strontium iron cobalt germanide SrFeCoGe2 (I-4m2) / r²SCAN / D(E_F) 0.43 per eV per atom
Mo-Ir-Zn compound Mo2Ir3Zn (P4/mmm) / r²SCAN / average QTAIM atomic volume of Mo 12.4 Å^3 / average QTAIM atomic volume of Ir 17.1 Å^3 / average QTAIM atomic volume of Zn 10.2 Å^3
rubidium thallium fluoride Rb3TlF7 (Cm) / r²SCAN / total DOS at the Fermi energy calculated with SOC 0.21 per eV per atom
Ni-Pd-Zn compound Ni2Pd8Zn (C2/m) / r²SCAN / magnetic moment per atom 0.4 μB per atom
ThMgSi2 (I41/amd) / r²SCAN / Re ε_r at 633 nm wavelength -2.6 / absorptive part ε_2 of the complex permittivity for 633 nm light 22
La-Pd-In-Al compound LaPd4In2Al (R-3m) / r²SCAN / C11 164 GPa / C12 101 GPa / C13 74.9 GPa / C33 118 GPa / C44 28.1 GPa / C14 0.0 GPa
V-W-Pt compound V4WPt5 (P4/mmm) / r²SCAN / computed band gap with SOC 0.00 eV
Ta3Pt2N (P4132) / r²SCAN / ε_2^inter(0.5 eV) 132 / ε_2^inter(0.75 eV) 86 / ε_2^inter(1 eV) 54 / ε_2^inter(1.25 eV) 26 / ε_2^inter(1.5 eV) 25 / ε_2^inter(2 eV) 21